Computed values

According to ωB97X-D3(BJ), gaseous Rh(C5Me5)(CO) (name: carbonyl(pentamethylcyclopentadienyl)rhodium) (remark: a ground state's spin is unsure) has an E_ZPE of 6.301 eV.
According to ωB97X-D3(BJ), gaseous Ru(MeCp)(NH2)⁻ (doublet, anion of: amido(methylcyclopentadienyl)ruthenium) has an E_ZPE of 3.670 eV.
At the ωB97X-D3(BJ) level, gaseous AsCl2(OtBu)⁺ (doublet, cation of: (tert-butoxy)dichloroarsine) (remark: the ion is at best metastable) shows an E_ZPE of 3.524 eV.
According to ωB97X-D3(BJ), gaseous ZnH(NH2)⁺ (doublet, cation of: amidohydridozinc) has an E_ZPE of 0.815 eV, a lowest harmonic vibrational frequency of 372 1/cm and an ω_max (harmonic) of 3532 1/cm.